Computed values

Q: What does r2SCAN with spin–orbit coupling give for orthorhombic yttrium cobalt silicide (YCoSi2) (space group No. 63) (remark: not checked against measurements)?
A: The areal ballistic conductance for transport normal to the (001) plane is 0.746 ×10¹⁵ S/m², the areal ballistic conductance for transport normal to the (100) plane is 0.622 ×10¹⁵ S/m², the areal ballistic conductance for transport normal to the (010) plane is 0.315 ×10¹⁵ S/m², the areal ballistic conductance for transport normal to the (110) plane is 0.611 ×10¹⁵ S/m², the areal ballistic conductance for transport normal to the (101) plane is 0.694 ×10¹⁵ S/m² and the areal ballistic conductance for transport normal to the (011) plane is 0.731 ×10¹⁵ S/m².

Task: estimate the LAK result for Ti2Ni-type Mg2Pd (r2SCAN structure).
Answer: areal ballistic conductance for transport normal to the (001) plane 0.439 ×10¹⁵ S/m², areal ballistic conductance for transport normal to the (110) plane 0.448 ×10¹⁵ S/m² and areal ballistic conductance for transport normal to the (111) plane 0.441 ×10¹⁵ S/m²